r²SCAN+rVV10 predicts that the etch step (*Ge)2(*GeF)GeF + HF(g) → (*Ge)2GeF2 + *GeHF (HF breaking the Ge-Ge dimer bond) on Ge(100)-(2×1), with one F on each dimer atom (1.28 nm² cell) (remark: so low a frequency is only rough) has a lower bound on the transition state's imaginary frequency of 129 cm-1.
r²SCAN+rVV10 gives the reaction O-H* + Ru(EtCp)(NC4H4) → O-Ru(EtCp)* + pyrrole (Ru(EtCp)(NC4H4) = (ethylcyclopentadienyl)(pyrrolyl)ruthenium) on β-Si3N4(0001) with 6.0 OH and 6.0 NH per nm² (1.50 nm² cell) (remark: the slab has a lower form) a lower bound on the transition state's imaginary frequency of 85 cm-1 and a zero-point correction to the transition-state energy (relative to the separated reactants) of 0.03 eV.
r²SCAN+rVV10 predicts that the etch step (*O)Si(OH)3 + H2O(g) + H2O(g) → *OH + H2O(g) + Si(OH)4(g) (H2O breaking the last Si-O back bond, with a second H2O as the proton's relay; once the site has reacted with 1 H2O) on hydroxylated α-quartz SiO2(0001) (9.7 geminal silanols/nm²) (lateral cell size: 1.44 nm²) has a lower bound on the transition state's imaginary frequency of 528 cm-1.
r²SCAN+rVV10 predicts that the reaction C5H13O2Si* + H2 → C5H14O2Si + H* at a full inhibitor layer of trimethoxy(propyl)silane (bound by Si(nPr)(OMe)3 → SiC5H13O2* + CH2O* + ½ H2; 2.0 per nm²) on bare tungsten(110) (1.48 nm² periodic slab model) (remark: the reference surface relaxed to a lower form) has a lower bound on the transition state's imaginary frequency of 744 cm-1 and a zero-point correction to the transition-state energy (relative to the separated reactants) of 0.13 eV.
r²SCAN+rVV10 predicts that the etch step (*Si)3Si(CH3) + H2O(g) + H2O(g) → (*Si)2Si(CH3)(OH) + *SiH + H2O(g) (H2O breaking the Si-Si back bond, with a second H2O as the proton's relay) on Si(111):CH3 (one CH3 bound to each first-layer Si) (lateral cell size: 1.15 nm²) (remark: the saddle covers only a later part of the step) has a lower bound on the transition state's imaginary frequency of 241 cm-1.
r²SCAN+rVV10 predicts that the reaction O-Zr(NEtMe)3* + H2O → O-Zr(NEtMe)2(OH)* + HNEtMe (co-reactant's ligand exchange; following O-H* + Zr(NEtMe)4 → O-Zr(NEtMe)3* + HNEtMe; the grafted Zr is bonded to one O and one OH of the surface) on amorphous InGaZnO4 with 6.9 OH per nm² (1.16 nm² cell) (remark: one patch of a glass that a learned potential made) has a lower bound on the transition state's imaginary frequency of 282 cm-1.
r²SCAN+rVV10 predicts that the etch step SF4(g) → F (on 1 Mg) + SF3 (on 2 Mg and 1 O) (SF4 breaking its S-F bond) on bare (100)-oriented MgO substrate (lateral cell size: 1.41 nm²) (remark: the saddle covers only a later part of the step; so low a frequency is only rough) has a lower bound on the transition state's imaginary frequency of 131 cm-1.
r²SCAN+rVV10 predicts that the etch step (*Ge)Ge(OH)3 + H2O(g) + H2O(g) → *GeH + Ge(OH)4(g) + H2O(g) (H2O breaking the last Ge-Ge back bond, with a second H2O as the proton's relay; once the site has reacted with 2 H2O) on Si0.5Ge0.5(100)-(2×1) surface, each dimer atom capped by one H (in-plane supercell area: 1.22 nm2) (remark: one random arrangement of the alloy) has a lower bound on the transition state's imaginary frequency of 40 cm-1.
r²SCAN+rVV10 gives the reaction P (adatom) + As (top layer) → P (top layer) + As (adatom) (an adatom's exchange into the top layer) on clean AlAs (110) (1.36 nm² simulation cell) a lower bound on the transition state's imaginary frequency of 94 cm-1.
r²SCAN+rVV10 gives the etch step *Al + *OH + HF(g) + HF(g) → *Al-F + HF(g) + H2O(g) (HF turning OH into H2O, with a second HF as the proton's relay) on OH-terminated a-Al2O3, 7.2 OH/nm² (in-plane supercell area: 1.11 nm2) (remark: one patch of a glass that a learned potential made; the surface is metastable, as it has a lower form) a lower bound on the transition state's imaginary frequency of 150 cm-1.
r²SCAN+rVV10 gives the reaction O-H* + hexyne → O-(hexyne·H)* (hexyne = 3-hexyne) on wurtzite CoO(0001) with 5.7 bridging OH per nm² (a model of cobalt's native oxide) (1.40 nm² cell) a lower bound on the transition state's imaginary frequency of 175 cm-1 and a zero-point correction to the transition-state energy (relative to the separated reactants) of -0.03 eV.
r²SCAN+rVV10 predicts that the reaction C4H9S* → C4H8 + SH* at a full inhibitor layer of butanethiol (bound by BuSH → C4H9S* + ½ H2; 6.1 per nm²) on bare Cu(111) (1.48 nm² cell) (remark: its electronic state is in doubt) has a lower bound on the transition state's imaginary frequency of 678 cm-1.